DFT results

compound  symmetry  system  method  result
Ga2SeS  R3m  +1% biaxial strain in the (0001) plane  rev-vdW-DF2  harmonic average of the effective mass of holes over crystal directions 0.273 m₀; strain-induced change in total energy 1.494 meV per atom; mean in-plane stress (negative in compression) 1.121 GPa
intermetallic Au$_{3}$InBi  P3m1  -  r2SCAN  density of electronic states g(E) within roughly 0.2 eV on either side of the Fermi level 0.322 states/eV per atom